Computed values

With ωB97M-V//ωB97X-D3(BJ), we obtain for gaseous Ti(NEt2)2 (name: bis(diethylamido)titanium) a Ti 3d contribution to the hole orbital after ionisation without geometry relaxation of 54 %, a Ti 4s contribution to the hole orbital after ionisation without geometry relaxation of 38 % and a root-mean-square (RMS) radius of the orbital from which the electron is removed in vertical ionization of 1.7 Å. Calculations on gaseous TiEtCl (name: chloro(ethyl)titanium) with ωB97M-V//ωB97X-D3(BJ) (remark: not a one-electron transition, so may not be a spectrum's first strong band) yield a Ti 3d contribution to the hole orbital after ionisation without geometry relaxation of 93 %, a weight of the vertical-ionisation hole orbital outside the span of the occupied free-atom shells of 6 % and a root-mean-square (RMS) radius of the orbital from which the electron is removed in vertical ionization of 1.0 Å.